DFT results

Task: estimate the PET-OMat-S (machine-learned potential) result for the (100) surface of Sc2Co2Zn (Immm) (7.9 Å film).
Answer: specific surface energy 1.5 J m⁻²